Formula & Space group & Case & Method & Result & experimental value \\
\hline
(0 0 1)-oriented Fe5Sr5O14 surface & Pmmm, no. 47 & - & r2SCAN meta-GGA & surface energy per unit area 1.2 J/m² & - \\
GaTi16Si31 & C2, no. 5 & - & r2SCAN meta-GGA & magnetic moment 0.0 μ_B/atom & - \\
Bi4La5Se & Immm, no. 71 & - & r2SCAN+rVV10 & ρ_calc 7.70 g/cc; decomposition energy (negative if stable) 12 meV atom⁻¹; cohesive energy per atom 4.89 eV per atom; DOS at the Fermi level 0.30 per eV per atom & - \\
defect chalcopyrite Al2ZnTe4 & - & - & HSE06 hybrid DFT & calculated minimum direct energy gap 2.53 eV; bandgap calculated with spin–orbit coupling (SOC) 2.24 eV; ρ_calc 4.80 g/cc; decomposition energy (negative if stable) -10 meV atom⁻¹ & density = 4.91 g/cm³ (chalcopyrite type, experimental density) \\
V2BaO6 & C222, no. 21 & - & r2SCAN meta-GGA & E_f -2.8 eV per atom & formation enthalpy = -2282 kJ/mol (298 K) \\
BeCu2GeSe4 & I-42m, no. 121 & - & HSE06+D3 & magnetic moment 0.0 μ_B/atom & - \\
Ge7Si & P-43m & - & r2SCAN meta-GGA & E_f 0.0 eV per atom & - \\
Pd3NaO4 & Pm-3n, no. 223 & - & r2SCAN meta-GGA & mean atomic volume 11 Å³/atom & - \\
ZrCrTe4 & P2/m, no. 10 & - & r2SCAN+rVV10 & elongation of the crystal's equilibrium form 1.03; equilibrium morphology flatness 2.9; largest {hkl} Wulff area fraction 51 %; area-weighted mean surface energy from the Wulff construction 0.38 J/m²; formation energy E_f of 5 nm NPs -0.575 eV per atom; Wulff crystal sphericity 0.78 & - \\
(01-12)-oriented CsTe2O6 surface & R-3m, no. 166 & - & r2SCAN meta-GGA & surface energy per unit area 0.7 J/m² & - \\
(10-11)-oriented Rh6NbMg5 surface & P-3m1, no. 164 & - & r2SCAN meta-GGA & surface energy per unit area 1.9 J/m² & - \\
TmAgTe2 & P3m1 & - & r2SCAN+rVV10 & mean atomic volume 31 Å³/atom & - \\
MoBi14O24 & P1, no. 1 & interstitial S (S_i) & the study of a defect (r2SCAN, against HSE06's band edges) & E_f(defect) at E_F = (E_V + E_C)/2 for the most favorable chemical potentials 1.98 eV; formation energy of the interstitial with the Fermi level at midgap, referenced to the pure element 1.05 eV & - \\
BaInAlSe4 & P4/nbm & - & r2SCAN+rVV10 & ρ_calc 4.62 g/cc; decomposition energy (negative if stable) 9 meV atom⁻¹; cohesive energy per atom 4.15 eV per atom & - \\
W3Ta5 & P4/mmm, no. 123 & - & r2SCAN+rVV10 & mean atomic volume 17 Å³/atom & - \\
(1 0 0)-oriented Cu2BaSb2 surface & P4/nmm, no. 129 & - & r2SCAN meta-GGA & workfunction 3.9 eV & - \\